DFT results

Q: What does RPBE on r2SCAN geometries give for solute Ga atoms in TaSi2 (tantalum disilicide) (P6_222) (rich limits from the elemental reference phases or the onset of spontaneous vacancy formation, neglecting secondary compound phases) (remark: not checked against measurements)?
A: The activation energy for interstitial diffusion at equilibrium under Ta-rich conditions, referenced to the most stable site is 5.24 eV and the activation energy for interstitial diffusion at equilibrium under Si-rich conditions, referenced to the most stable site is 4.57 eV.

Q: What does HSE06 on r2SCAN geometries give for a Zn atom (neighbours O at 1.89, 1.94, 1.97 and 2.05 Å; nearest metal Zn at 2.73 Å; 2.72 Å from the defect) at interstitial H (charge +1; as a hydroxyl; nearest metals Ga at 2.4 Å, In at 2.5 Å, Zn at 2.6 Å, Zn at 2.7 Å and In at 3.2 Å) in amorphous oxide with a metal composition of In:Ga:Zn = 2:1:3 (remark: such values missed their lab check; a learned potential made the glass; includes a lasting rearrangement of the glass; the sign means little, as η is near 1)?
A: The nuclear quadrupole coupling constant C_Q of ⁶⁷Zn is -29.0 MHz and the asymmetry parameter of the nuclear quadrupole interaction is 0.94.

Task: estimate the r²SCAN result for Ni at an interstitial site in rhombohedral barium titanate (R3m) (remark: a lower state may be missing).
Answer: Ni local moment for q = +3 (PAW sphere) 0.59 μB and Ni local moment for q = +1 (PAW sphere) 0.83 μB

Task: estimate the HSE06//r2SCAN+rVV10 result for initially unpassivated 4H-SiC(11-20) with 1.9 nm⁻² adsorbed Br (1.07 nm² supercell) (remark: r2SCAN+rVV10 missed its lab check on level shifts).
Answer: vacuum-level shift ΔE_vac from the unmodified surface, with the slab-interior potential as reference 0.07 eV